Simulation summary

Calculations on a substitutional B impurity at the P site (BP) (site 2 of 2) in α-CdP2 (1 in 16) with r2SCAN+rVV10 yield a substitution energy E_sub of 1.9 eV.